PBEsol gives the (110) face of intermetallic W2Pt3Pd [No. 25] (4.5-Å-thick slab) a calculated band gap of 0.00 eV.

LDA predicts that Cl incorporated on the S sublattice (Cl(S)) (site 2 of 3) in TaSnS3Se [No. 156] (1 in every 12 substituted) has a D(E) averaged from about 0.4 eV below to about 0.4 eV above EF of 0.421 states/eV per atom.

HSE06 gives the (101) face of ordered W0.5Mo0.5Pd2 [No. 123] (10.6-Å-thick slab) (remark: doubtful: it includes the strain energy of another functional's geometry) a surface energy per unit area of 2.04 J m⁻².

HSEsol gives a thin (110)-oriented layer of intermetallic Ti2MoAl (about 14 Å thick, with tantalum in place of the outermost titanium) a D(E) averaged from about 0.2 eV below to about 0.2 eV above EF of 0.437 states/eV per atom.

HSE06 gives the (11-20) face of titanium rhodium nitride Ti2RhN [No. 166] (8.7-Å-thick slab) a calculated band gap of 0.00 eV.

PBEsol gives Cd substituting for Mn in Mn2CoPtNi2Al2 [P-4m2] (1 in 8) a D(E) averaged from about 0.4 eV below to about 0.4 eV above EF of 0.531 states/eV per atom, a degree of spin polarisation around EF of 2.99 %, a net spin magnetisation per cell of 29.45 μ_B and a largest single-site spin moment (m_max) of 3.221 μ_B.

r2SCAN+D3(BJ)-ATM predicts that F incorporated on the O sublattice (F(O)) (site 3 of 3) in magnesium yttrium hafnium oxide MgY2HfO6 [No. 14] (1 in every 24 substituted) has a net spin magnetisation per cell of 1 μ_B and a largest single-site spin moment (m_max) of 0.208 μ_B.

r2SCAN gives the (010) surface of FeAuSb4 [P21/c] (12.8 Å film) a D(E) averaged from about 0.2 eV below to about 0.2 eV above EF of 0.366 states/eV per atom, a degree of spin polarisation around EF of 6.03 % and a largest single-site spin moment (m_max) of 2.033 μ_B.

PBEsol gives the (110) face of intermetallic VCr2Mn [No. 216] (10.0-Å-thick slab) (remark: doubtful) a surface energy per unit area of 3.46 J m⁻².

r2SCAN predicts that the (110) surface of Sr2InSn [Fm-3m] (5.6 Å film) has a work function of 2.76 eV.

r2SCAN+D3(BJ)-ATM gives the (010) surface of Zr2Ti3Ge4 [P21/c] (6.9 Å film) a D(E) averaged from about 0.2 eV below to about 0.2 eV above EF of 0.833 states/eV per atom.

mBJ predicts that Sr incorporated on the Na sublattice (Sr(Na)) in sodium beryllium arsenide NaBeAs [No. 194] (1 in every 8 substituted) has a calculated widest band gap in the vicinity of the Fermi level of 1.816 eV and a calculated energy separation between the highest filled and lowest empty states of 0.000 eV.

HSE06 gives B substituting for C in MnC4N6 [P42/mnm] (12.5% B) (remark: not the ground state) a calculated widest band gap in the vicinity of the Fermi level of 3.095 eV, a calculated energy separation between the highest filled and lowest empty states of 3.095 eV, a net spin magnetisation per cell of 9 μ_B and a largest single-site spin moment (m_max) of 4.412 μ_B.

LDA gives Pb substituting for In in Cu6InO8 [Fm-3m] (1 in 4) (remark: doubtful: it includes the strain energy of another functional's geometry) a ΔE_sub of 1.50 eV.

PBEsol predicts that neutral antisite Zn on the Pd sublattice (Zn(Pd)) (next to 2 Hf, 4 Pd and 6 Zn) in intermetallic HfPd6Zn5 [No. 65] (vs. pure elements, 36 atoms/cell) has an E_f of 1.49 eV.

SOGGA predicts that Chevrel-phase KMo6S8 has a D(E) averaged from about 0.4 eV below to about 0.4 eV above EF of 0.542 states/eV per atom.

r2SCAN+D4 gives Si incorporated on the C sublattice (Si(C)) in a sheet of LiCN4H2O (1 in every 4 substituted) (remark: doubtful) an E_vac − E_CBM of 1.95 eV.

r2SCAN gives a neutral Se vacancy in a sheet of In2S2Se (35-atom cell) a work function of 5.25 eV.

HSEsol gives the (110) face of neptunium telluride NpTe [No. 221] (7.8-Å-thick slab) (remark: doubtful: this k-mesh is coarse for a metal) a work function of 2.93 eV.

r2SCAN predicts that a neutral Co vacancy (site 2 of 2) in VCo4Al5 [P4/mmm] (40-atom cell, from the pure elements) has an E_f of 1.30 eV.

r2SCAN+D3(BJ) predicts that S incorporated on the O sublattice (S(O)) (2-fold site) in palladium mercury rhodium oxide PdHgRh2O6 [No. 65] (1 in every 18 substituted) has a ΔE_sub of 1.27 eV.

PBEsol gives intermetallic RhPd4Zn5 [No. 123] (remark: without LO-TO splitting) a maximum zone-center phonon frequency (no LO-TO splitting) of 220 cm⁻¹.

sX-LDA predicts that the (100) face of orthorhombic antiperovskite Ba3GeO (11.3-Å-thick slab) has an E_vac − E_VBM of 2.08 eV.

rVV10 gives Ta2NbSe6H3 [Cm] a directional harmonic mean hole mass ⟨1/mh*⟩⁻¹ of 1.476 m_e, a VRH shear modulus G of 30.70 GPa, a Young's modulus (Voigt–Reuss–Hill average) of 77.17 GPa, an ω_max(Γ) of the simulation cell of 1225 cm⁻¹, an enthalpy of mixing ΔH_mix from the R3m end members TaSe2H and NbSe2H of -0.698 meV/atom and a Hill-averaged Poisson ratio of 0.257.